Calculated properties

* TiTa6W5 (Immm), (001) surface, 13.6 Å film: PBEsol density of states within about 0.2 eV of the Fermi energy 0.988 states/eV per atom
* Pd7In3 (C2/m), (110) surface, 7.8 Å film: r²SCAN density of states within about 0.2 eV of the Fermi energy 0.396 states/eV per atom
* GaNb(110) (I4$_1$/amd), thickness t = 7.7 Å: r2SCAN+SOC density of states within about 0.2 eV of the Fermi energy 0.514 states/eV per atom
* MoPd$_3$Pt$_3$, slab cut parallel to the (0001) plane, thickness: approx. 9 Å, indexing: ordered cell: PBEsol density of states within about 0.2 eV of the Fermi energy 0.925 states/eV per atom
* Al$_4$Ge$_2$La$_2$Ni(100) (I4/mmm), thickness t = 4.2 Å: HSE06 density of states within about 0.2 eV of the Fermi energy 0.426 states/eV per atom
* MgHf4N5 (I4/m), (001) surface, 8.9 Å film: PBEsol density of states within about 0.2 eV of the Fermi energy 0.169 states/eV per atom
* RhRu$_3$(100) (Imm2), thickness t = 6.7 Å: r2SCAN+SOC density of states within about 0.2 eV of the Fermi energy 1.231 states/eV per atom
* AgMgZn$_2$(100) (I-4m2), thickness t = 8.2 Å: LDA density of states within about 0.2 eV of the Fermi energy 0.320 states/eV per atom
* CuMnPt$_3$(001) (Cmcm), thickness t = 5.8 Å: HSE06 (remark: not the ground state) density of states within about 0.2 eV of the Fermi energy 0.371 states/eV per atom, spin polarization near E$_F$ -15.12 %, largest atomic spin magnetic moment 4.531 μ_B
* CoGaPtTi(100) (I-4m2), thickness t = 5.8 Å: HSE06 density of states within about 0.2 eV of the Fermi energy 0.698 states/eV per atom
* ordered Ba$_{0.8}$Sr$_{0.2}$Zn(110) (P4/mmm), thickness t = 11.2 Å: HSE06 density of states within about 0.2 eV of the Fermi energy 0.792 states/eV per atom
* PdRh$_2$ (P-3m1): TASK density of states within about 0.2 eV of the Fermi energy 1.556 states/eV per atom, avg. Fermi velocity v$_F$ 3.784 10⁵ m/s
* Ag5Al2 (R-3m), (10-11) surface, 10.0 Å film: vdW-DF-C09 (remark: doubtful: the cells may differ in a second way, such as a distortion that only some of them made, so their differences needn't come from the stated change) density of states within about 0.2 eV of the Fermi energy 0.321 states/eV per atom
* SSb$_4$Sc$_5$(110) (I4/mmm), thickness t = 5.7 Å: HSE06 density of states within about 0.2 eV of the Fermi energy 0.335 states/eV per atom
* CoTe (P4/nmm), sheet, 3 layers: r²SCAN density of states within about 0.2 eV of the Fermi energy 0.912 states/eV per atom
* Hf3ZrC2N2 (C2/m), (010) surface, 8.1 Å film: HSE06 density of states within about 0.2 eV of the Fermi energy 0.261 states/eV per atom
* Ga$_2$S$_2$Te (R-3m), 2D sheet, number of layers: 2: r2SCAN-L density of states within about 0.2 eV of the Fermi energy 0.234 states/eV per atom
* Ag$_4$Ca$_5$Pd(101) (P4/mmm), thickness t = 14.1 Å: HISS density of states within about 0.2 eV of the Fermi energy 0.437 states/eV per atom
* LaCo2Zn5 (Immm): LDA density of states within about 0.2 eV of the Fermi energy 0.577 states/eV per atom
* ordered YTe$_{0.5}$S$_{0.5}$(11-20) (R3m), thickness t = 7.9 Å: MS-PBEl density of states within about 0.2 eV of the Fermi energy 0.656 states/eV per atom
* N$_4$W$_3$Zr$_3$ (C2): HSE12s density of states within about 0.2 eV of the Fermi energy 0.363 states/eV per atom
* IrRhSiZn(110) (F-43m), thickness t = 6.3 Å: LDA (remark: doubtful) density of states within about 0.2 eV of the Fermi energy 0.484 states/eV per atom
* YMnSiN (P4/nmm): PBEsol density of states within about 0.2 eV of the Fermi energy 0.483 states/eV per atom, spin polarization near E$_F$ 41.64 %, Hill-averaged shear modulus G$_H$ 70.52 GPa, Young's modulus E in the Hill approximation 184.8 GPa, elastic modulus C$_{11}$ 200.4 GPa, elastic modulus C$_{12}$ 143.3 GPa
* AsSc$_5$Se$_5$(010) (C2/m), thickness t = 8.1 Å: r²SCAN density of states within about 0.2 eV of the Fermi energy 0.320 states/eV per atom